First-principles data

- Cs8Cu16PtV7Se32 (space group P1): HSE06 calculated energy gap 0.88 eV
- (11-2) Rh7Sn3 surface (space group C2/m): RPBE (remark: on (11−2), O next to Sn, H to Rh) RPBE dissociative adsorption energy of H2O (adjacent fragments) 0.36 eV